DFT results

harmonic transition-state theory on optB88-vdW//rev-vdW-DF2 gives dissociation of adsorbed RuO(acac) into adsorbed RuO and adsorbed acetylacetonate on the (101̄5) surface of Ru (acac: acetylacetonate) (remark: the same calculation in rev-vdW-DF2 missed its lab check on barriers) a log10 of the forward rate constant in s⁻¹ (200 °C) of 4.2, a log10 of the forward rate constant in s⁻¹ (300 °C) of 5.8, a log10 of the forward rate constant in s⁻¹ (400 °C) of 7.0 and a log10 of the backward rate constant in s⁻¹ (300 °C, per site at unit coverages) of 3.3. harmonic transition-state theory on r²SCAN+rVV10//rev-vdW-DF2 predicts that the reaction CCCH(O)O* → HCOO* + C2* on Mo(321) (remark: the same calculation in rev-vdW-DF2 missed its lab check on barriers) has a log10 of the forward rate constant in s⁻¹ (200 °C) of 9.8, a log10 of the forward rate constant in s⁻¹ (300 °C) of 10.5, a log10 of the forward rate constant in s⁻¹ (400 °C) of 10.9 and a log10 of the backward rate constant in s⁻¹ (300 °C, per site at unit coverages) of 5.8.